r2SCAN+U predicts that MnO$_5$V$_3$ (space group P$\bar{1}$, no. 2) has a maximum atomic magnetic moment μ$_{max}$ of 3.91 Bohr magnetons, a saturation magnetic polarisation J$_s$ of 0.00 T, a Fermi-level spin polarization magnitude of 0.0 % and an energetic preference for ferromagnetism over the lowest-lying alternative ordering of -127.1 meV per magnetic atom.
DFT (r2SCAN) predicts that C$_4$N$_3$Na (space group P$\bar{1}$, no. 2) (remark: without LO-TO splitting) has a top zone-centre optical mode of 2303 cm^-1.
DFT (r2SCAN) predicts that AuGaMg (space group F$\bar{4}$3m, no. 216) has a crystallographic density D$_x$ of 8.13 g/cm3, a decomposition energy ΔE$_d$ (compound minus competing phases) of 21 meV per atom, an energy of cohesion of 3.08 eV per atom and a total density of states (TDOS) at E$_F$ of 0.37 per eV per atom.
DFT (r2SCAN) predicts that Mg$_4$PbSb$_2$Sr (space group R$\bar{3}$m, no. 166) (NSP calculation) has a computed minimum vertical gap between the valence and conduction bands of 1.28 eV.
DFT (r2SCAN) predicts that Ge$_2$Mn$_3$Te$_6$ (space group P$\bar{3}$1c, no. 163) has a maximum atomic magnetic moment μ$_{max}$ of 4.47 Bohr magnetons, a saturation magnetic polarisation J$_s$ of 0.18 T and an energetic preference for ferromagnetism over the lowest-lying alternative ordering of -54.5 meV per magnetic atom.
DFT (r2SCAN) gives BaCu$_2$O$_2$ (space group Pna2$_1$, no. 33) a net magnetic moment μ of 0.0 μB/atom.
hybrid DFT (HSE06) gives CaSn2Cl6 (space group Amm2) a computed bandgap of 3.8 eV.
DFT (r2SCAN) gives Cu$_2$MgO$_4$ (space group I4$_1$/amd, no. 141) a crystallographic density D$_x$ of 4.55 g/cm3, a decomposition energy ΔE$_d$ (compound minus competing phases) of 46 meV per atom and an energy of cohesion of 4.23 eV per atom.